Calculated properties

Compound  Case  Theory  Remark  Result
a 6-atom Ir cluster on bare IrO2(110)  lowest form found, unreacted with the surface  DFT (PBEsol)  the same calculation in r2SCAN+rVV10 missed its lab check; the thin slab distorts  formation energy per atom with respect to bulk metal 1.68 eV; E<sub>b</sub>/n relative to isolated gas-phase atoms (positive = bound) 6.69 eV; fragmentation energy into adsorbed clusters of 4 and 2 atoms 2.11 eV; fragmentation energy into adsorbed clusters of 3 and 3 atoms 3.35 eV
the reaction CH3C(CH2)N* + O* → CH3C(CH)N* + OH* on W(110)  -  RPBE//rev-vdW-DF2  -  activation energy relative to the separately adsorbed reactants 1.31 eV